rev-vdW-DF2 gives the reaction Mo(CH2CHCH2)(Cp)* → Mo(CH2CHCH2)* + (Cp)* on Mo(110) (remark: close to its periodic image, so may depend on the cell's size; DFT didn't follow the whole path) a d_TS(Mo-C), breaking bond of 3.03 Å, an imaginary frequency of the transition state (magnitude, rigid slab) of 152 cm-1, a net Bader charge on the adsorbate in the activated complex of -1.88 e and a zero-point energy contribution to the forward activation barrier of -0.08 eV.